C26H18N8O6 (space group P-1) by r2SCAN+rVV10 shifted to the HSE06 gap => RI at 589 nm 1.61, optical absorption coefficient for vertical transitions at a wavelength of 589 nm 9.0 per μm
Rh2Ba8N (space group C2/m) by r2SCAN+rVV10 => mean Bader basin volume V_Bader of Ba 43.4 Å3, mean Bader basin volume V_Bader of Rh 43.8 Å3, mean Bader basin volume V_Bader of N 19.9 Å3
Ga3Zn4AuCa2 (space group P-4m2), 197Au Mössbauer resonance by r2SCAN => nuclear quadrupole splitting of Au -0.37 mm/s, Vzz(Au) -3.50 ×10²¹ V/m², quadrupole asymmetry parameter for gold 0.00
WCoLa3O6S3 (space group P63/m), Va_S by HSE06 (remark: further charges may be stable) => charge-state transition level (2+/+) referenced to the VBM 0.03 eV, charge-state transition level (2+/+) under the CBM 1.95 eV, charge-state transition level (+/0) referenced to the VBM 0.71 eV, donor ionization energy (+/0) 1.26 eV